{"formula": "AgF6K2Rh", "sg": "Fm-3m, cubic", "xc": "r2SCAN+D3(BJ)", "highest Gamma-point phonon wavenumber of the calculated cell [1/cm]": 533.4}
{"formula": "Br4KRbTl2", "sg": "P2/m, monoclinic", "xc": "r²SCAN", "highest Gamma-point phonon wavenumber of the calculated cell [1/cm]": 112.2}
{"formula": "CdHg5Se2Te4", "sg": "C2, monoclinic", "xc": "r²SCAN", "highest Gamma-point phonon wavenumber of the calculated cell [1/cm]": 166.6, "enthalpy of mixing ΔH_mix from the I-4m2 end members Hg3SeTe2 and Cd3SeTe2 [meV/atom]": -1.367}
{"formula": "AgInTi", "sg": "F-43m, cubic", "xc": "HSE06", "highest Gamma-point phonon wavenumber of the calculated cell [1/cm]": 219.4}
{"formula": "CoGe2MnSc", "sg": "F222, orthorhombic", "xc": "MACE-MPA-0 (machine-learned potential)", "highest Gamma-point phonon wavenumber of the calculated cell [1/cm]": 298.4}
{"formula": "AlPtV", "sg": "F-43m, cubic", "xc": "PET-OMat-S (machine-learned potential)", "highest Gamma-point phonon wavenumber of the calculated cell [1/cm]": 340.0}
{"formula": "Ag2GeS3SeZn", "sg": "Cm, monoclinic", "xc": "PBEsol", "highest Gamma-point phonon wavenumber of the calculated cell [1/cm]": 360.0, "enthalpy of mixing ΔH_mix from the I-42m end members Ag2ZnGeS4 and Ag2ZnGeSe4 [meV/atom]": 1.655}
{"formula": "tetragonal O3W", "sg": "P4/ncc, tetragonal", "case": "+1% biaxial strain in the (001) plane", "xc": "HISS", "remark": "doubtful", "highest Gamma-point phonon wavenumber of the calculated cell [1/cm]": 1141, "elastic strain energy [meV/atom]": 2.004, "mean biaxial stress (tension positive) [GPa]": 3.106}